Calculated properties

Q: What does r2SCAN with semicore states give for an O atom (bonded to 1 In, 1 Ga and 2 Zn at 1.87 to 2.23 Å) in low-density amorphous InGaZnO4 (4.75 g/cm³) (undefected host, quenched structure no. 1) (remark: such values missed their lab check; a learned potential made the glass)?
A: The C_Q(¹⁷O) is 3.27 MHz.